DFT-PBE predicts that ordered GaP0.5As0.5 (P3m1) (remark: doubtful) has a static k value of 14.
SevenNet-0 (machine-learned potential) predicts that In3Rh (P4_2/mnm) has a mean atomic volume of 23 Å³ per atom.
DFT-PBEsol gives NaLaZr2O6 (Imm2) a lattice parameter a of 5.782 Å, a lattice constant b of 8.056 Å, a unit-cell parameter c of 5.729 Å, a crystal density of 5.480 g/cm^3, a mean nearest-neighbour distance of 2.139 Å and a shortest La–neighbor distance in the first coordination shell of 2.346 Å.
DFT-PBE gives GaInNAs (R3m) a density of states within about 0.2 eV of the Fermi energy of 0.136 states/eV per atom.
DFT-PBEsol gives V2CO (R-3m) (under biaxial strain of -1.5% in the (0001) plane) a calculated band-gap energy of 0.0 eV.
AM05 gives GeSiC2 (P3m1) (P3m1 order with 38% unlike pairs) (remark: doubtful: it includes the strain energy of another functional's geometry) a relative energy taking the P3m1 atomic ordering with 25% unlike-species pairs as zero of -3.451 meV/atom.
DFT-PBE gives Nb2CN (Cmmm) (Cmmm ordering) (remark: doubtful: it includes the strain energy of another functional's geometry) an energy relative to the ordered Amm2 structure of -7.912 meV/atom.
DFT-PBE predicts that a sheet of Bi5SbSe9 has an E_vac − E_CBM of 5.1 eV.
DFT (LDA) gives LaSc2S4I (P4/mmm) (remark: without LO-TO splitting) a highest-frequency Γ mode without LO–TO splitting of 331 cm-1.
HSE06@PBE predicts that Al4Te2SeS (P3m1) (under an applied pressure of 8 GPa) has a calculated Eg (direct) of 2.124 eV.
DFT-PBEsol predicts that Hf8N5 (P-4m2) (+2.4% [001] uniaxial strain) has a mean atomic volume of 14 Å³ per atom.
SevenNet-l3i5 (machine-learned potential) predicts that VLi2Se2 (P-4m2) (+6.75% shear deformation between [001] and [100]) has a total energy per atom referenced to zero strain of 3.830 meV/atom and a shear stress σs of 0.871 GPa.